Calculations on the reaction O-BMe2* + NH3 → O-BMe(NH2)* + CH4 (co-reactant's ligand exchange; following O-H* + BMe3 → O-BMe2* + CH4; the grafted B is bonded to one O of the surface) on α-cristobalite SiO2(101) with 4.9 single silanols per nm² (1.63 nm² cell) with RPBE//r²SCAN+rVV10 (remark: not checked against measurements) yield an adsorption energy before reaction (negative if bound) of -0.52 eV, a reaction energy (from the separated reactants to the separated products) of -1.27 eV, a reaction energy (from the separated reactants to the separated products, at the best site found) of -1.31 eV, a reaction energy (from the separated reactants to the adsorbed products, before desorption) of -1.16 eV and a desorption energy of the gaseous product of -0.10 eV.
With PBE0-D3(BJ)/SMD//B3LYP-D4, we obtain for the aqueous cleavage of the Si-H bond of Si(OH)-H on an edge of a ten-atom cage cut from silicon and capped with H, as on a (100) face (a cluster model of silicon) by F⁻ with NH4⁺ (3 more waters included explicitly, 1 mol dm⁻³ etchant with its components already associated, proceeds associatively) (remark: this method missed its lab check; the change with temperature is unreliable) a log10 of the Eyring rate per bond in s⁻¹ (80 °C, 1 mol/L of preassociated etchant) of 1.3.